DFT results

Task: estimate the BEEF-vdW result for magnesium incorporated on the silver sublattice (Mg_Ag) (4-fold site) in Ba2Ag3GaAl4 in P-4m2 (Mg doping level: 8.33%).
Answer: DOS within ~0.4 eV of EF 0.578 states/eV per atom

Task: estimate the MACE-MPA-0 (machine-learned potential) result for Mn substituting for Mo in MoPt3 in P4/mmm (1 in 9).
Answer: energy of substitution 0.23 eV

Q: What does HSE12 give for CdZn5S6 in R3?
A: The calculated width of the largest electronic gap close to EF is 3.495 eV and the calculated gap between the highest occupied and lowest unoccupied levels is 3.495 eV.

Q: What does r²SCAN+rVV10 give for sulfur incorporated on the nitrogen sublattice (S_N) in hexagonal trinickel nitride (S doping level: 25%)?
A: The DOS within ~0.4 eV of EF is 0.573 states/eV per atom.